- elementary step CCHCHCHCHC* + * → CHCHCHC* + CHC* on Mo(110): optB88-vdW//rev-vdW-DF2 (remark: not checked against measurements) ΔE_rxn (species adsorbed separately) -0.87 eV
- the reaction CNH2* → CNH* + H* on Sc/Si-terminated ScSi(010) (axes c < a < b): rev-vdW-DF2 (remark: not checked against measurements; the program warned about an electronic state) ΔE_rxn (species adsorbed separately) -0.68 eV
- reaction Ta(HN(CH3)2)(N(CH3)2)(NH2)* → Ta(N(CH3)2)(NH2)* + HN(CH3)2* on N-terminated ε-TaN(10-11): optB88-vdW//rev-vdW-DF2 (remark: this method puts whole depositions too far uphill) ΔE_rxn (species adsorbed separately) -0.58 eV
- surface reaction RuCl4(ads) + AlH3(ads) → AlH3Cl(ads) + RuCl3(ads) on Ru(0001): r2SCAN+rVV10//rev-vdW-DF2 (remark: this method puts whole depositions too far uphill) ΔE_rxn (species adsorbed separately) -0.34 eV
- elementary step cyclo[CH2CH2CH2CHCH]_ads → cyclo[CH2CH2CHCHCH]_ads + H_ads at the Si-terminated TaSi2(10-12) surface: rev-vdW-DF2 (remark: not checked against measurements) ΔE_rxn (species adsorbed separately) -0.03 eV
- amorphous Al2O3 film surface with an areal OH density of 7.2/nm², reaction O-H* + SiMe2(nBu)(NMe2) → O-SiMe2(nBu)* + HNMe2 (SiMe2(nBu)(NMe2) = butyl(dimethylamino)dimethylsilane), surface cell area 2.22 nm²: ωB97M-V//r2SCAN+rVV10 (remark: not checked against measurements; one patch of a glass that a learned potential made; the slab has a lower form) reaction energy from the separated reactants to the adsorbed products -1.66 eV, reaction energy from the separated reactants to the separated products -1.24 eV, E_des of the gaseous product 0.42 eV
- reaction Si2H6* → 2 SiH3* on Si-terminated C54-TiSi2(111) precovered with 10.3 Cl per nm², supercell area of 1.36 nm²: optB88-vdW//rev-vdW-DF2 (remark: not checked against measurements; the surface itself rearranges; the layer rearranges into a lower form than its reference; an adsorbed state may be short-lived; it may split as it lands; the layer has a lower arrangement that the search missed; may include a further rebuilding of the surface) ΔE_rxn (species adsorbed separately) 0.81 eV
- CH3NH* → CH3N* + H* on the Al-terminated RuAl(100) surface: rev-vdW-DF2 (remark: not checked against measurements) ΔE_rxn (species adsorbed separately) 0.61 eV
- Ti(NH3)Br2* → TiBr2* + NH3* on N/Ti-terminated TiN(100): rev-vdW-DF2 (remark: this method puts whole depositions too far uphill) ΔE_rxn (species adsorbed separately) 0.04 eV
- bare Co(0001), reaction HfCl4 → HfCl3* + Cl*, 0.84 nm² cell: optB88-vdW//r2SCAN+rVV10 (remark: not checked against measurements) reaction energy from the separated reactants to the adsorbed products -1.87 eV
- a-WO3 with 4.1 OH/nm² (W native oxide model), reaction O-H* + Hf(NMe2)4 → O-Hf(NMe2)3* + HNMe2 (Hf(NMe2)4 = tetrakis(dimethylamido)hafnium) at a full inhibitor layer of acetic acid (bound by AcOH + OH* → C2H3O2* + H2O; 3.4 per nm²), less one molecule per cell,, surface cell area 1.46 nm²: HSE06-D3(BJ)//r2SCAN+rVV10 (remark: not checked against measurements; its electronic state is in doubt; may be too low, as electrons probably enter the slab's coarsely sampled conduction band; one patch of a glass that a learned potential made) reaction energy from the separated reactants to the adsorbed products -1.48 eV, reaction energy from the separated reactants to the separated products -1.30 eV
- surface reaction of acac ligands with adsorbed HCOOH to adsorbed Hacac and HCOO on Rh(111), Hacac: acetylacetone (enol), acac: acetylacetonate: optB88-vdW//rev-vdW-DF2 (remark: not checked against measurements) ΔE_rxn (species adsorbed separately) -0.51 eV